Computed values

Within ωB97M-V//ωB97X-D3(BJ), the gas-phase dissociation SiCl(NMe2)⁺ → Si(NMe2)⁺ + Cl (remark: not checked against measurements) is found to have a D(0 K) of 2.20 eV.

Within ωB97M-V//ωB97X-D3(BJ), the gas-phase dissociation Ni(MeCp)2⁺ → Ni(MeCp)⁺ + MeCp (remark: not checked against measurements; a ground state's spin is unsure) is found to have a D(0 K) of 3.83 eV.

Within ωB97M-V//ωB97X-D3(BJ), OH⁻ loss from GaH₂(OH)⁻ to form GaH₂ in the gas phase (remark: not checked against measurements) is found to have a D(0 K) of 2.96 eV.

Within ωB97M-V//ωB97X-D3(BJ), the gas-phase dissociation Co(OMe)2⁻ → Co(OMe)⁻ + OCH3 (remark: not checked against measurements) is found to have a D(0 K) of 3.85 eV.

the gas-phase dissociation GaMe2(SiMe3)⁺ → GaMe2 + SiMe3⁺ was studied in ωB97M-V//ωB97X-D3(BJ) (remark: not checked against measurements), where its D(0 K) equals 1.56 eV.

the gas-phase fragmentation of the AsO anion to O⁻ and neutral As was studied in ωB97M-V//ωB97X-D3(BJ) (remark: not checked against measurements), where its D(0 K) equals 4.67 eV.

the gas-phase dissociation GaH(OMe)2⁺ (rearranged) → Ga(OMe)2 + H⁺ was studied in ωB97M-V//ωB97X-D3(BJ) (remark: not checked against measurements), where its D(0 K) equals 8.03 eV.

Within ωB97M-V//ωB97X-D3(BJ), NSi₂H₆⁻ loss from GaCl₂(NSi₂H₆)⁻ to form GaCl₂ in the gas phase (remark: not checked against measurements) is found to have a D(0 K) of 2.62 eV.

the gas-phase dissociation B(CF3)Cl2⁺ → B(CF3)Cl + Cl⁺ was studied in ωB97M-V//ωB97X-D3(BJ) (remark: not checked against measurements), where its D(0 K) equals 7.11 eV.

removal of a neutral NH₂ fragment from Ga(NH₂)₃⁺ in vacuum to leave Ga(NH₂)₂⁺ was studied in ωB97M-V//ωB97X-D3(BJ) (remark: not checked against measurements), where its D(0 K) equals 1.60 eV.

Within ωB97M-V//ωB97X-D3(BJ), the gas-phase dissociation SiCl2Br⁻ → SiClBr⁻ + Cl (remark: not checked against measurements) is found to have a D(0 K) of 4.61 eV.

Within ωB97M-V//ωB97X-D3(BJ), the gas-phase dissociation SiCl3(NHtBu)⁺ → SiCl3 + NHtBu⁺ (rearranged) (remark: not checked against measurements) is found to have a D(0 K) of 0.58 eV.